compound, space group, case, functional, remark, result
InB4N5, No. 44, -, DFT-PBEsol, -, effective mass of electrons 0.49 m₀
NbNi2, No. 71, +3.6% (001) biaxial strain, vdW-DF-cx, doubtful: the differences between the cells may be largely numerical noise or rounding; without LO-TO splitting, maximum zone-center phonon frequency (no LO-TO splitting) 258 1/cm
Hf4W, I4/m, -, DFT (LDA), -, density of electronic states g(E) within roughly 0.2 eV on either side of the Fermi level 1.240 states/eV per atom
ZnAsS3, C2/m, -, sX-LDA, -, calculated minimum direct band gap 2.438 eV
Zr3Pt2NiGa3, P-62m, -, PET-OMat-S (machine-learned potential), -, G_VRH 67.10 GPa; VRH Young's modulus 174.5 GPa; stiffness matrix element C11 233.7 GPa; stiffness matrix element C12 91.28 GPa; stiffness matrix element C13 120.3 GPa; stiffness matrix element C33 181.5 GPa
HfTiSi, No. 139, -, PBEsol+DMFT, -, maximum dynamically screened moment of a d shell in the paramagnetic state 0.285 μB; maximum equal-time d-shell moment 1.655 μB; ratio of the quasiparticle effective mass to the band mass 1.232
ordered Rb0.5Cs0.5ZnP, No. 164, -, DFT-r2SCAN, -, average volume per atom 27 Å^3/atom
Mg2CdZn3O6, No. 156, -, DFT-PBEsol, -, stiffness matrix element C13 107.7 GPa; stiffness matrix element C33 298.8 GPa; stiffness matrix element C44 63.03 GPa; Hill-averaged Poisson ratio 0.312; longitudinal wave velocity of the polycrystalline aggregate 6.526 km s⁻¹; transverse sound velocity vt of the polycrystalline aggregate 3.412 km s⁻¹
WIr7, No. 225, -, GFN1-xTB (tight binding), -, average volume per atom 15 Å^3/atom
Rh5Al, No. 123, -, DFT-PBEsol, -, average volume per atom 13 Å^3/atom
TaRuNiCu, No. 119, -, DFT-r2SCAN, -, crystallographic density Dx 12.57 g/cm^3; mean NN distance 2.629 angstrom; lattice parameter a 3.879 angstrom; c 7.096 angstrom; average Ru-site bond length (12 nearest neighbors) 2.667 angstrom
MgZrRu4, No. 216, +2% (001) biaxial strain, DFT-r2SCAN, -, lowest q = 0 optical phonon frequency ν_opt (minus sign if imaginary) 50.70 1/cm
SrZnC2O6, No. 148, -, DFT-PBEsol, -, effective mass of electrons 0.96 m₀
MnTiF6, No. 148, -, DFT-PBEsol, -, lowest q = 0 optical phonon frequency ν_opt (minus sign if imaginary) 57.70 1/cm
V2MoO8, No. 35, +2% (001) biaxial strain, DFT-PBEsol, without LO-TO splitting, maximum zone-center phonon frequency (no LO-TO splitting) 936 1/cm
Tl2SBr3Cl3, Fmm2, -, optPBE-vdW, -, ω_max(Γ) of the simulation cell 302.0 1/cm